1. alpha-quartz SiO₂ (space group P3₂21), fluorine–germanium complex (Fᵢ–Ge_Si), charge -1, atom: F with 1 Ge at 1.84 Å, part of the defect: r²SCAN ΔSCF (remark: such values missed their lab check, which had only other elements) ΔE_B(F 1s) relative to F_O (q = +1) -7.49 eV, initial-state contribution to the F 1s core-level shift relative to substitutional F on the O site in charge state +1 -6.95 eV, F 1s XPS shift due to final-state effects (referenced to fluorine substituting for oxygen in the +1 charge state) -0.54 eV
2. bare, unpassivated (110) RuAl, F atom (in C4F3; bonded to C; F-C 1.31 Å; one of 2 alike) of reacted hexafluorobutadiene (split into 3 × F (on Al and Ru) and C4F3 (on Al and Ru)), coverage 1.00 × 10¹⁴ cm⁻²: PBEsol ΔSCF on r²SCAN+rVV10 geometries (remark: not checked against measurements; other products may be lower) F 1s CLS w.r.t. C-bound F in C₄F₆(g) (heavy-neighbour distance 1.31 Å, adsorbate-free surface WF added) -2.47 eV
3. monoclinic HfO2 (space group P21/c), F on O's site next to a vacancy of Hf, charge -3, on the O site with 3 Hf at 2.04 to 2.14 Å, atom: F with 2 Hf at 2.06 to 2.16 Å and 2 O at 2.49 to 2.67 Å, part of the defect: PBEsol ΔSCF on r²SCAN geometries (remark: such values missed their lab check, which had only other elements) ΔE_B(F 1s) relative to F_O (q = +1) -1.90 eV
4. cubic CaF₂ (space group Fm-3m), vacancy–oxygen complex (V_F–O_F), charge 0, atom: F with 4 Ca at 2.31 to 2.51 Å, 2.5 Å from the defect: r²SCAN ΔSCF (remark: such values missed their lab check, which had only other elements) binding-energy shift of the F 1s photoemission peak from its position in the defect-free material 0.28 eV, F 1s BE shift due to initial-state effects, relative to the perfect lattice 0.31 eV, ΔE_B(F 1s) due to final-state effects (vs. the pristine host) -0.03 eV
5. adsorbate-free Al(111), F atom (bonded to 2 Al of the surface) of the adsorbed product of the step MoF6 → MoF5* + F*, coverage 0.91 × 10¹⁴ cm⁻²: PBEsol ΔSCF on r²SCAN+rVV10 geometries (remark: not checked against measurements; the product may have lower forms) F 1s BE shift (after adding the work function of the surface without adsorbates, reference: F attached to Mo in MoF₆ vapor) -2.96 eV
6. clean (010) face of orthorhombic NiSi (Pnma, shortest axis b), F atom (bonded to Si of the surface) of reacted BF3 (split into BF2 (on Si) and F (on Si)), coverage 0.89 × 10¹⁴ cm⁻²: RPBE ΔSCF on r²SCAN+rVV10 geometries (remark: not checked against measurements; the thin slab distorts; the surface is metastable, as it has a lower form; other products may be lower) F 1s BE shift (after adding the work function of the surface without adsorbates, reference: F attached to B in BF₃ vapor) -5.10 eV
7. Si0.5Ge0.5(100)-(2×1), with one H on each dimer atom, F atom (bonded to Si of the surface; F-surface Si 1.65 Å) of reacted ClF3 (split into Cl (on Si) and 3 × F (on Si)), coverage 0.82 per nm²: HSE06 ΔSCF on r²SCAN+rVV10 geometries (remark: not checked against measurements; one random arrangement of the alloy; other products may be lower) F 1s core-electron binding energy (CEBE) shift referenced to the mean CEBE of the inequivalent F atoms attached to Cl in an isolated ClF₃ molecule -2.93 eV
8. adsorbate-free Ru(0001), F atom (bonded to 3 Ru of the surface; one of 2 alike) of reacted XeF2 (split into Xe (on Ru) and 2 × F (on Ru)), coverage 0.99 × 10¹⁴ cm⁻²: r²SCAN ΔSCF on r²SCAN+rVV10 geometries (remark: not checked against measurements; other products may be lower) F 1s BE shift (after adding the work function of the surface without adsorbates, reference: F attached to Xe in XeF₂ vapor) -3.14 eV, initial-state term of ΔE_B(F 1s) relative to F attached to Xe in XeF₂ gas, after adding the work function Φ of the adsorbate-free surface 0.12 eV, screening term in ΔE_B(F 1s) relative to Xe-bound F in XeF₂(g), with the adsorbate-free work function φ added to the Fermi-referenced E_B -3.26 eV
9. amorphous InGaZnO4 with 6.9 OH per nm², F atom (bonded to Si; F-Si 1.63 Å; one of 2 alike) of intact adsorbed SiF4, coverage 0.86 per nm²: PBEsol ΔSCF on r²SCAN+rVV10 geometries (remark: not checked against measurements; one small patch, and a learned potential made the glass; the surface is metastable, as it has a lower form; a bond of the surface opens) F 1s XPS chemical shift referenced to the F atom bonded to Si in the free SiF₄ molecule -4.04 eV
10. adsorbate-free Mo(110), F atom (bonded to Mo, and to Mo of the surface; F-Mo 1.96 Å, F-surface Mo 2.23 Å; one of 2 alike) of intact adsorbed MoF6, coverage 0.89 × 10¹⁴ cm⁻²: PBEsol ΔSCF on r²SCAN+rVV10 geometries (remark: not checked against measurements; at best metastable, as a reacted form is lower) F 1s BE shift (after adding the work function of the surface without adsorbates, reference: F attached to Mo in MoF₆ vapor) -3.33 eV
11. bare, unpassivated (110) NiAl, F atom (bonded to Al of the surface) of reacted hexafluorobutadiene (split into 2 × F (on Al) and C4F4 (on Al and Ni)), coverage 1.08 × 10¹⁴ cm⁻²: r²SCAN ΔSCF on r²SCAN+rVV10 geometries (remark: not checked against measurements; other products may be lower) F 1s CLS w.r.t. C-bound F in C₄F₆(g) (heavy-neighbour distance 1.31 Å, adsorbate-free surface WF added) -6.66 eV, initial-state part of the F 1s shift (relative to F bonded to C in gaseous C4F6, 1.31 Å from its heavy neighbour, after adding the adsorbate-free surface's work function) -3.78 eV, final-state (screening) part of the F 1s shift (relative to F bonded to C in gaseous C4F6, 1.31 Å from its heavy neighbour, after adding the adsorbate-free surface's work function) -2.88 eV
12. diamond-cubic Ge (space group Fd-3m), interstitial F next to interstitial O, at the measured lattice, charge +1, atom: F with 2 Ge at 1.88 to 1.99 Å, part of the defect: r²SCAN ΔSCF (remark: such values missed their lab check, which had only other elements; one k-point can split like atoms by about 0.3 eV) F 1s BE shift referenced to the F_i defect with charge -1 3.75 eV, initial-state contribution to the F 1s core-level shift relative to interstitial F in charge state -1 3.38 eV, final-state contribution to the F 1s core-level shift relative to interstitial F in charge state -1 0.37 eV